PBE+D3(BJ) run on orthorhombic W₃MoSe₈ [Pmm2, orthorhombic], under biaxial strain of +4.5% in the (010) plane, other dimensions fixed finished: mean NN distance = 2.565 angstrom, minimum distance from Mo to its nearest neighbors = 2.564 angstrom, maximum first-shell Mo–neighbour separation r_max = 2.571 angstrom